DFT results

At the r2SCAN meta-GGA level, Fe7TaO12 [C2/m] shows a mass per unit volume of 5.71 g/cm³, a formation energy ΔEcp relative to the most competing phases of 92 meV atom⁻¹, an atomization energy per atom of 5.54 eV per atom and an electronic DOS g(EF) of 0.28 per eV per atom.
According to r2SCAN meta-GGA, Mg2SiTe4 [I-4] has a mass per unit volume of 4.23 g/cm³, a formation energy ΔEcp relative to the most competing phases of 46 meV atom⁻¹ and an atomization energy per atom of 3.06 eV per atom.
According to r²SCAN+rVV10, LiInSi [P63mc] has a mass per unit volume of 4.20 g/cm³, a formation energy ΔEcp relative to the most competing phases of 85 meV atom⁻¹ and an atomization energy per atom of 3.18 eV per atom.
According to r2SCAN meta-GGA, Tc7C [R-3] has a mass per unit volume of 10.94 g/cm³, a formation energy ΔEcp relative to the most competing phases of 44 meV atom⁻¹, an atomization energy per atom of 6.42 eV per atom and an electronic DOS g(EF) of 0.95 per eV per atom.